α-cristobalite SiO2(101) with a single-silanol density of 4.9 nm⁻², reaction O-SnBr3* + H2O → O-SnBr2(OH)* + HBr (co-reactant's ligand exchange; following O-H* + SnBr4 → O-SnBr3* + HBr; the grafted Sn is bonded to one O of the surface), calculated in a cell of 1.63 square nanometers by r2SCAN+rVV10 (remark: so low a frequency is only rough) -> lower bound on the magnitude of the unstable-mode frequency at the transition state 36 cm^-1
otherwise H-covered 4H-SiC(11-20), reaction SiH3CH3(g) → SiH2CH3* + H* (dissociative adsorption; SiH2CH3 goes to the C atom and H to the Si atom) at two bonded surface atoms (bare Si and bare C), 1.07 nm² cell by r2SCAN+rVV10 (remark: so low a frequency is only rough) -> lower bound on the magnitude of the unstable-mode frequency at the transition state 131 cm^-1
Si(100)-2×1 with the dangling bond of every dimer atom saturated by one H, etch step (*Si)2(*SiH)Si• + IF5(g) → (*Si)2(*SiH)SiF + IF4(g) (the dangling bond taking F from IF5), computational cell spanning 1.18 nm² in the surface plane by r2SCAN+rVV10 (remark: so low a frequency is only rough) -> lower bound on the wavenumber of the unstable (imaginary) mode at the TS 120 cm^-1